Q: What does r2SCAN give for tetragonal GeNiPt (space group No. 129)?
A: The formation energy is -0.3 eV per atom.